Calculated properties

We ran a hydrogen-like model (on r2SCAN's band mass) on a missing S atom (v_S) in ordered Sc2Se0.5S2.5 (space group C2/m) (remark: a hydrogen-like estimate) and found that its energy distance from the anion vacancy's deepest charge transition level to the closer band edge with the HSE06 hybrid functional is 0.07 eV and its donor ionisation energy EC − ED calculated with HSE06 is 0.02 eV.
We ran r2SCAN meta-GGA on LaZnGa (space group P63/mmc) and found that its G is 46 GPa and its elastic modulus (E) is 112 GPa.
When BaZn12(101) (space group I4/mmm) is calculated with r2SCAN meta-GGA (remark: on the first side of (101), next to Ba and Zn), the dissociative chemisorption energy of H2O with fragments on neighbouring sites at the r²SCAN level is -0.56 eV.
When Pr2(CN2)NBr (space group Cmmm) is calculated with an optimally tuned hybrid (remark: 4f levels left out), the computed band gap is 2.64 eV.
We ran r2SCAN meta-GGA on Co3Ge5Si(110) (space group C2/m) and found that its surface energy per unit area is 1.14 J m-2.
When Pd20Sb7 (space group R-3) is calculated with r2SCAN+rVV10, the magnetic moment is 0.00 μB per atom.
We ran r2SCAN meta-GGA on ordered Mg0.8Zn0.2O (space group C2/m) and found that its hole polaron level depth (ε_pol − E_VBM) is 1.63 eV and its EST(h⁺) is 0.563 eV.
When the (001) surface of Mn2Fe4Ga2H (space group P4/mmm) is calculated with RPBE, the ΔE_ads(OH) at the RPBE level is -0.70 eV.
When CsLaW2O8 (space group C2/c) is calculated with HSE06 hybrid DFT, the magnetic moment is 0.00 μB per atom.
We ran r2SCAN meta-GGA on TlCu2O2 (space group Imma) and found that its maximum local magnetic moment is 0.58 μ_B, its magnetization is 0.00 T and its E(lowest non-FM order) − E(FM) is -6 meV per magnetic atom.
We ran HSE06 hybrid DFT on ordered AgTe0.5S1.5 (space group Cc) and found that its computed band gap is 1.97 eV.
When La5CuPb3(11-22) (space group P63/mcm) is calculated with r2SCAN meta-GGA, the work function is 3.19 eV.
We ran r2SCAN meta-GGA on CsCl-type EuCd(110) (remark: on (110), C next to Eu, H to Cd and Eu) and found that its dissociation barrier of adsorbed CH4 (r2SCAN) is 1.22 eV, its activation barrier Ea for dissociative adsorption of CH4(g) calculated with the r2SCAN functional is 1.081 eV and its r²SCAN transition state energy for dissociative chemisorption of CH4 is 1.08 eV.
We ran r2SCAN+rVV10 on HgGa4Sb4Te (space group I-4) and found that its computed direct gap Eg^dir is 0.13 eV.
When Lu2TiO5(110) (space group Cmcm) is calculated with r2SCAN meta-GGA, the surface energy per unit area is 0.80 J m-2.
We ran HSE06 hybrid DFT on ZnBeSi2N4 (space group Pc) and found that its computed direct gap Eg^dir is 5.98 eV.